crystal; symmetry; system; method; remark; result
HfSiO4; I41/amd; F on O's site next to Ti on Hf's site, charge 0, Cs symmetry; RPBE at r2SCAN's lattice; -; bond length F-Si (at the defect) 1.653 Å
F-terminated Si(100)-(2×1) (one F per dimer atom); -; "surface F atom (bonded to Si of the adsorbate; 0.2 Å above the adsorbate-free surface's top heavy atom) beside reacted Si(OEt)4 (split into C6H15FO3Si (with F from the slab, with no bond to the surface) and C2H5O (on Si)), surface coverage 0.85 nm⁻²"; r2SCAN+rVV10; other products may be lower; bond length F-Si (to the adsorbate) 1.61 Å
zinc-blende Si₀.₅Ge₀.₅; -; complex formed by a Sn atom occupying a Ge lattice site and F at an interstitial site (Sn(Ge)–Fᵢ), ordered alloy, defect charge +1, C1 with approximate Cs symmetry; PBEsol at r2SCAN's lattice; the defect has a further local mode, which wasn't calculated; bond length F-Si (at the defect, 64-site cell, one k-point) 1.696 Å